Computed values

formula & symmetry & case & method & theoretical lowest direct band-gap energy E_dir [eV] \\
\hline
AlBNAs & R3m & -2% biaxial strain in the (11-20) plane & LMBJ & 1.562 \\